Hf2ReRh (space group P4/mmm) was studied in DFT-LDA, where its lowest optical phonon at the zone centre (negative if imaginary) equals 96.05 cm⁻¹.
Within GGA-PBEsol, Fe11Si5 (space group Pm-3m) is found to have a bulk modulus of 260 GPa.
Within SOGGA, In₆BAsP₂Sb₄ (space group Cm) is found to have a volume of 27.5 Å³/atom.
VNbK₂S₄ (space group P6̄m2) was studied in PBEsol+DMFT, where its largest lasting moment of a d shell in the paramagnet equals 0.220 μB and its largest instantaneous moment of a d shell equals 1.883 μB.
Ag₃PTe₄ (space group P4̄3m) was studied in HSE, where its density of states within about 0.2 eV of the Fermi level equals 0.279 states/eV per atom.
Within HSE, Rh₈RuOs (space group P2/m) (-3% biaxial strain in the (100) plane, other dimensions held) (remark: doubtful: the average over energy may be far from the value at the Fermi level itself, and can even change the other way) is found to have a density of states within about 0.2 eV of the Fermi level of 0.778 states/eV per atom.
Hg₃MgS₂Se₂ (space group R3m) (-1% biaxial strain in the (0001) plane) was studied in r²SCAN, where its energy relative to the unstrained cell equals 1.560 meV/atom and its mean in-plane stress, positive in tension equals -0.895 GPa.
Within HSE, TlSr₃ (space group P4/mmm) (on the lattice of Sr3Al) is found to have a shear modulus (Hill average) of 11.58 GPa, a Young's modulus (Hill average) of 29.24 GPa, an elastic constant C11 of 34.57 GPa, an elastic constant C12 of 12.85 GPa, an elastic constant C13 of 15.84 GPa and an elastic constant C33 of 27.08 GPa.
Within r2SCAN+D3(BJ), Nb5Te2 (space group I4/mmm) (+1% biaxial strain in the (001) plane) is found to have a density of states within about 0.2 eV of the Fermi level of 0.795 states/eV per atom and a mean in-plane stress, positive in tension of 2.543 GPa.
Within r²SCAN, Ag₂NiPd₉ (space group P4/mmm) (-1% biaxial strain in the (001) plane) is found to have a density of states within about 0.4 eV of the Fermi level of 1.038 states/eV per atom and a spin polarisation near the Fermi level of -31.36 %.
Within optPBE-vdW, stannite Ag2ZnSiSe4 (space group I-42m) is found to have a volume of 25.3 Å³/atom.
Ni₂Au₉Mn (space group P4/mmm) was studied in PET-OMat-S (machine-learned potential), where its lowest optical phonon at the zone centre (negative if imaginary) equals 39.85 cm⁻¹.
Within LAK, Sr2AlNbO6 (space group Fm-3m) (+1.5% biaxial strain in the (001) plane) (remark: doubtful) is found to have a hole mass (harmonic mean over directions) of 1.206 m_e.
Within TM, Rh2GaAs (space group Pmc21) (remark: doubtful: it includes the strain energy of another functional's geometry) is found to have an energy of formation of -0.56 eV/atom.
Within r2SCAN+rVV10, CrSeS (space group P3m1) is found to have a density of 4.787 g/cm³, a mean distance to the nearest neighbour of 2.392 Å, a lattice constant a of 3.416 Å, a lattice constant c of 5.595 Å and a mean distance from the Cr site to its 6 nearest neighbours of 2.421 Å.
TiCdBaSe₄ (space group P2₁/m) (-1% biaxial strain in the (100) plane) was studied in HSE, where its calculated band gap equals 2.26 eV.
SrMnAl6 (space group P4/mmm) was studied in PBEsol+DMFT, where its largest lasting moment of a d shell in the paramagnet equals 2.406 μB and its largest instantaneous moment of a d shell equals 2.770 μB.
Ni₅Si₂ (space group C2/c) (on the lattice of Pd5Si2) was studied in r²SCAN, where its mean distance to the nearest neighbour equals 2.335 Å and its mean distance from the Ni site to its first shell of neighbours equals 2.562 Å.
Cu4Zn5 (space group I4/mmm) was studied in r²SCAN, where its volume equals 12.7 Å³/atom.
Within HSE, Nb3Ag (space group Pm-3n) is found to have a bulk modulus of 176 GPa.
Within r²SCAN, Pt₆TiHf₃ (space group Amm2) is found to have a longest distance from Ti to its first shell of neighbours of 3.425 Å.
Bi₄Sr₄K₂RbCs (space group I4mm) (+1.6% biaxial strain in the (001) plane) was studied in r²SCAN, where its hole mass (harmonic mean over directions) equals 0.787 m_e, its median energy of the optical transitions equals 3.295 eV, its energy relative to the unstrained cell equals 1.509 meV/atom and its mean in-plane stress, positive in tension equals 0.330 GPa.
Within r2SCAN+rVV10, C2H9N4O4Bi (space group Cc) is found to have a calculated smallest direct gap of 3.913 eV.
Eu2H3F (space group P-3m1) was studied in GGA-PBEsol, where its net moment equals 2.33 μB/atom.